Calculated properties

SrCoPaO5 [C2/c, no. 15] / hybrid DFT (HSE06) / max. abs. magnetic moment per Co atom (within atomic spheres) 2.93 μB / max. abs. magnetic moment per O atom (within atomic spheres) 0.17 μB
AgSiTeO6 [C2/c, no. 15] / hybrid DFT (HSE06) / max. abs. magnetic moment per Ag atom (within atomic spheres) 0.57 μB
MgCrSi4O10 [P4/ncc, no. 130] / hybrid DFT (HSE06) / max. abs. magnetic moment per Cr atom (within atomic spheres) 3.10 μB
Cu2FeAsO6 [P1, no. 1] / hybrid DFT (HSE06) / max. abs. magnetic moment per Fe atom (within atomic spheres) 3.96 μB / max. abs. magnetic moment per Cu atom (within atomic spheres) 0.76 μB / max. abs. magnetic moment per O atom (within atomic spheres) 0.20 μB
TlNiF6 [P-1, no. 2] / hybrid DFT (HSE06) / max. abs. magnetic moment per Ni atom (within atomic spheres) 0.87 μB
Cu3(SeO3)2Cl2 [C2/m, no. 12] / hybrid DFT (HSE06) / max. abs. magnetic moment per Cu atom (within atomic spheres) 0.74 μB
CeMn2I8 [C2/m, no. 12] / hybrid DFT (HSE06) / max. abs. magnetic moment per Mn atom (within atomic spheres) 4.50 μB / max. abs. magnetic moment per Ce atom (within atomic spheres) 0.10 μB
KLiFeBr5 [C2/c, no. 15] / hybrid DFT (HSE06) / max. abs. magnetic moment per Fe atom (within atomic spheres) 3.93 μB / max. abs. magnetic moment per Br atom (within atomic spheres) 0.13 μB
La3CuCo2O9 [P-3c1, no. 165] / hybrid DFT (HSE06) / max. abs. magnetic moment per Co atom (within atomic spheres) 2.27 μB / max. abs. magnetic moment per Cu atom (within atomic spheres) 0.94 μB / max. abs. magnetic moment per O atom (within atomic spheres) 0.15 μB
BaMn2Ti2O7 [Imm2, no. 44] / hybrid DFT (HSE06) / max. abs. magnetic moment per Mn atom (within atomic spheres) 4.10 μB
NaCa3IrO6 [R-3c, no. 167] / hybrid DFT (HSE06) / max. abs. magnetic moment per Ir atom (within atomic spheres) 0.89 μB / max. abs. magnetic moment per O atom (within atomic spheres) 0.17 μB
C6H8CuN10O2 [P21/c] / hybrid DFT (HSE06) / max. abs. magnetic moment per Cu atom (within atomic spheres) 0.76 μB
KCu2HfBr8 [P-1, no. 2] / hybrid DFT (HSE06) / max. abs. magnetic moment per Cu atom (within atomic spheres) 0.31 μB
Rb2CuZnF6 [I4/mmm, no. 139] / hybrid DFT (HSE06) / max. abs. magnetic moment per Cu atom (within atomic spheres) 0.82 μB
Fe(BF4)2 [C2/m, no. 12] / hybrid DFT (HSE06) / max. abs. magnetic moment per Fe atom (within atomic spheres) 3.49 μB
Ta2NbSe2S4 [P3m1] / hybrid DFT (HSE06) / max. abs. magnetic moment per Nb atom (within atomic spheres) 0.58 μB / max. abs. magnetic moment per Ta atom (within atomic spheres) 0.39 μB